DFT results

When HfFeGe [P-62m] is calculated with DFT-PBE, the N(E) within ~0.2 eV of EF is 0.656 states/eV per atom, the spin polarisation in the vicinity of the Fermi level is 40.57 % and the largest on-site spin moment is 1.037 μ_B.

When the Cu-In compound CuIn2 [Fm-3m, cubic] is calculated with DFT-PBEsol, the N(E) within ~0.2 eV of EF is 0.338 states/eV per atom and the ⟨vF⟩ is 12.71 10⁵ m/s.

We ran LAK on RuNiGe2 (ruthenium nickel germanide) [Pmc21, orthorhombic] (-1.2% isotropic strain within the (001) plane) and found that its N(E) within ~0.2 eV of EF is 0.239 states/eV per atom.

We ran DFT (LDA) on TaTi3C4 [P-43m] and found that its N(E) within ~0.2 eV of EF is 0.374 states/eV per atom.